[r²SCAN] Ce2Ni3OsSi4 [P-4m2]: average Bader charge of Ce = 1.53 e, average Bader charge of Ni = -0.69 e, average Bader charge of Os = -1.69 e, average Bader charge of Si = 0.18 e
[r²SCAN] Hf6RhSe2 [P-62m]: absorption cross section per unit volume of a small sphere in water from 400 to 700 nm = 14 μm²/μm³, absorption cross section per unit volume of a small sphere in water from 700 to 1350 nm = 3.7 μm²/μm³
[r²SCAN+rVV10] CrGeTe6 [C2/m]: Cr-3d N(E_F) per eV per Cr atom = 0.21, Ge-4s N(E_F) per eV per Ge atom = 0.10, Ge-4p N(E_F) per eV per Ge atom = 0.074, Te-5s N(E_F) per eV per Te atom = 0.008, Te-5p N(E_F) per eV per Te atom = 0.34
[r²SCAN+rVV10 shifted to the HSE06 gap] C7H5Br2O2Re [P21/m]: long-wavelength refractive index = 1.97, high-frequency dielectric constant = 3.90, index of refraction n for 589 nm light = 2.05, birefringence in the long-wavelength limit = 0.094, birefringence Δn at 589 nm = 0.110, Abbe number (ν_d) = 15
[r²SCAN] Hf2PtZn [Amm2]: reflectance trough wavelength = 660 nm, reflectivity at the dip wavelength = 54 %
[r²SCAN+rVV10] Ca3AgBi3 [C2/m]: average Bader volume of Ca = 15.8 Å^3, average Bader volume of Ag = 25.7 Å^3, average Bader volume of Bi = 44.7 Å^3
[r²SCAN+rVV10] AuSe4S2Cl2 [P-1]: electron DOS effective mass = 4.4 mₑ, conduction-band effective DOS at room temperature = 2.3e+20 per cm³, energy distance to the next-lowest conduction band with the same spin orientation = 0.91 eV, m_h* = 5.4 mₑ, DOS effective mass m*_DOS (holes) = 8.9 mₑ, effective valence band density of states (300 K) = 6.7e+20 per cm³
[r²SCAN] FeNi2ZnC [P4/mmm]: ε_2 at 3 eV excluding the intraband (Drude) term = 11, ε_2 at 5 eV excluding the intraband (Drude) term = 9.7
[r²SCAN] Pd3AuSb [C2/c]: ω_p = 5.14 eV, root mean square (RMS) electron velocity on the Fermi surface = 6.09 ×10⁵ m/s, bulk resistivity × electron mean free path = 12.3 ×10⁻¹⁶ Ω m², smallest principal plasma frequency = 3.60 eV, max. plasma freq. = 6.09 eV, ρλ product along the best axis = 8.97 ×10⁻¹⁶ Ω m²
[r²SCAN] Ba2PdAg3 [Fmmm]: lightness in the CIE L*a*b* color space = 75, CIE a* = 0.00, b* value = 7, chroma C* = 7
[r²SCAN] Hf2Pd3Cu4 [C2/m]: resistivity–mean free path product along the worst axis = 24.2 ×10⁻¹⁶ Ω m²
[r²SCAN+rVV10] CsRb2LaBr6 [P2_1/c]: average Bader volume of Cs = 39.5 Å^3, average Bader volume of Rb = 29.8 Å^3, average Bader volume of La = 21.6 Å^3, average Bader volume of Br = 45.5 Å^3
[r²SCAN] Zn9Ga2Al [P4/mmm]: unscreened intraband plasma energy = 10.87 eV, smallest principal Drude plasma energy ħω_p = 10.44 eV, lowest plasmon excitation energy = 13.05 eV, localized surface plasmon resonance quality factor −ε_1/ε_2 at 633 nm = 2.6, α_s (opaque sample) = 10 %, visible transmittance T_vis at a film thickness of 10 nm = 17 %
[r²SCAN+U] spinel Ni2GeO4: electron DOS effective mass = 0.34 mₑ, conduction-band effective DOS at room temperature = 5e+18 per cm³, energy distance to the next-lowest conduction band with the same spin orientation = 0.82 eV, m_h* = 2.9 mₑ, DOS effective mass m*_DOS (holes) = 4.2 mₑ, effective valence band density of states (300 K) = 2.1e+20 per cm³
[r²SCAN+U] NpAm6O12 [R-3]: average Bader charge of Np = 2.63 e, average Bader charge of Am = 2.12 e, average Bader charge of O = -1.28 e
[HSE06] PuBr2Cl3 [Cm]: computed direct band gap = 1.42 eV
[r²SCAN+U] Ag2VO(P2O7) [P2_1/c]: electron DOS effective mass = 9.8 mₑ, conduction-band effective DOS at room temperature = 7.7e+20 per cm³, energy distance to the next-lowest conduction band with the same spin orientation = 0.00 eV, spin splitting between the conduction band edges = 0.04 eV, m_h* = 7.9 mₑ, DOS effective mass m*_DOS (holes) = 5.0 mₑ
[r²SCAN] Ca3GaP3 [Cmce]: hole mass parallel to the c-axis = 0.48 mₑ, hole effective mass along b = 1.1 mₑ, hole effective mass along [100] = 1.2 mₑ
[r²SCAN] Zn5Ga2Al4 [C2/m]: rigidity modulus = 21.0 GPa, E = 57.0 GPa, Poisson's coefficient ν = 0.36, crystal density = 5.14 g/cm³, bulk modulus = 58.9 GPa, universal anisotropy index (5G_V/G_R + K_V/K_R − 6) = 1.2
[r²SCAN] Mg2Pd3Sb2 [R3m]: number of 4d electrons per palladium atom in filled states = 9.5, DOS-weighted average of E − E_F over occupied Pd 4d states = -3.42 eV, number of 5s electrons per antimony atom in filled states = 1.7, DOS-weighted average of E − E_F over occupied Sb 5s states = -9.95 eV, number of 5p electrons per antimony atom in filled states = 3.9, DOS-weighted average of E − E_F over occupied Sb 5p states = -3.71 eV
[r²SCAN] La2FeN3 [Immm]: band gap pressure coefficient = -6.6 meV/GPa, computed change in band gap per unit volumetric strain = 1.02 eV, computed hydrostatic deformation potential of the lowest direct gap (dE/d ln V) = 1.03 eV, fractional change in magnetic moment per fractional change in volume = 0.44, bulk modulus = 156 GPa
[r²SCAN shifted to the HSE06 gap] NbO2F [P212121]: long-wavelength refractive index = 2.08, high-frequency dielectric constant = 4.31, index of refraction n for 589 nm light = 2.14, birefringence in the long-wavelength limit = 0.072, birefringence Δn at 589 nm = 0.082, Abbe number (ν_d) = 22
[r²SCAN] KCrZrS4 [Pm]: electron DOS effective mass = 2.9 mₑ, conduction-band effective DOS at room temperature = 1.2e+20 per cm³, energy distance to the next-lowest conduction band with the same spin orientation = 0.04 eV, m_h* = 0.91 mₑ, DOS effective mass m*_DOS (holes) = 2.1 mₑ, effective valence band density of states (300 K) = 7.7e+19 per cm³
[r²SCAN] ScMoGa [Imma]: ε_2 at 3 eV excluding the intraband (Drude) term = 13, ε_2 at 5 eV excluding the intraband (Drude) term = 8.5